First-principles data

- OH adsorbed on Mo(110) precovered with 2.3 (Cp) per nm², 1.75 nm² cell: rev-vdW-DF2 (remark: this method missed its lab check on clean surfaces) formation energy ΔE<sub>f</sub> with respect to gaseous H<sub>2</sub>O and H<sub>2</sub> -1.27 eV
- SiN/Ru(10-15): r²SCAN+rVV10//rev-vdW-DF2 (remark: the same calculation in rev-vdW-DF2 missed its lab check) E<sub>f</sub> [NH<sub>3</sub>(g)/SiH<sub>4</sub>(g)/H<sub>2</sub>(g) reference] -2.00 eV